DFT results

According to optB88-vdW//rev-vdW-DF2, the reaction Mo((CH3)3CN)2(N(CH3)2)(NH2)* → Mo((CH3)3CN)2(HN(CH3)2)(NH)* on Mo/N-terminated β-Mo2N(001) (remark: the same calculation in rev-vdW-DF2 missed its lab check) has an activation barrier from the adsorbed reactant of 2.06 eV.
At the RPBE//rev-vdW-DF2 level, the reaction W(N(CH3)2)2* → W(CH3NCH2)(N(CH3)2)* + H* on W(110) shows an activation barrier from the adsorbed reactant of 1.08 eV.
According to optB88-vdW//rev-vdW-DF2, the reaction Ti(NH2)CpCl3* → Ti(NH2)CpCl2* + Cl* on N/Ti-terminated TiN(100) (remark: the same calculation in rev-vdW-DF2 missed its lab check) has an activation barrier from the adsorbed reactant of 0.75 eV.
According to rev-vdW-DF2, hydrogen loss from EtCp on Ru(0001) (EtCp_ad → cyclo[C(CHCH$_{3}$)CHCHCHCH]_ad + H_ad) (remark: this method missed its lab check) has an activation barrier from the adsorbed reactant of 0.17 eV.
According to rev-vdW-DF2, the reaction Rh(Me-amd)(CO)2* → Rh(Me-amd)(CO)* + CO* on Al/Rh-terminated RhAl(110) (Me-amd: N,N'-dimethylacetamidinate) (remark: this method missed its lab check) has an activation barrier from the adsorbed reactant of 0.53 eV and an energy of the transition state relative to the gas-phase reactant of -2.50 eV.
According to rev-vdW-DF2, the reaction AlBrCl* → AlCl* + Br* on Al/Sc-terminated Al3Sc(111) (remark: this method missed its lab check) has an activation barrier from the adsorbed reactant of 0.13 eV.
According to rev-vdW-DF2, CH$_{3}$CNCH* → CH$_{2}$CNCH* + H* on Al/Ir-terminated IrAl(110) (remark: this method missed its lab check) has an activation barrier from the adsorbed reactant of 1.09 eV.
According to r²SCAN+rVV10//rev-vdW-DF2, Br atom transfer from adsorbed SiBr$_{2}$N(CH$_{3}$)$_{2}$ to the Si-terminated C54-TiSi$_{2}$(111) surface, leaving SiBrN(CH$_{3}$)$_{2}$* (remark: the same calculation in rev-vdW-DF2 missed its lab check) has an activation barrier from the adsorbed reactant of 0.59 eV.
At the RPBE//rev-vdW-DF2 level, the reaction Cu(acac)* → Cu(CH3C(O)CHC(CH2)O)* + H* on Cu(111) (acac: acetylacetonate) shows an activation barrier from the adsorbed reactant of 2.04 eV.
According to optB88-vdW//rev-vdW-DF2, the reaction cyclo[C(CH2CH3)(SiI3)CHCHCHCH]* → cyclo[C(CH2CH3)(SiI2)CHCHCHCH]* + I* on Ni/Si-terminated NiSi(111) (remark: the same calculation in rev-vdW-DF2 missed its lab check; the barrier may be too low, as DFT didn't follow the whole path) has an activation barrier from the adsorbed reactant of 0.50 eV and an energy of the transition state relative to the gas-phase reactant of -1.36 eV.
According to optB88-vdW//rev-vdW-DF2, the reaction Al(CH3CH(CH3)O)(N(CH3)2)* → Al(N(CH3)2)* + CH3CH(CH3)O* on Al-terminated Al3Ti(110) (remark: the same calculation in rev-vdW-DF2 missed its lab check) has an activation barrier from the adsorbed reactant of 1.00 eV.
At the r²SCAN+rVV10//rev-vdW-DF2 level, the reaction Ir(EtCp)(cod)* → Ir(cyclo[CCH2CH2CHCHCH2CH2CH])(EtCp)* + H* on Ir(111) precovered with 5.6 NH per nm² (1.61 nm² cell, cod: 1,5-cyclooctadiene) (remark: the same calculation in rev-vdW-DF2 missed its lab check on clean surfaces' barriers; the layer has a lower arrangement that the search missed; the layer rearranges into a higher form than its reference, and a lower one may exist; the search may have missed a lower arrangement of the layer) shows an activation barrier from the adsorbed reactant of 1.18 eV.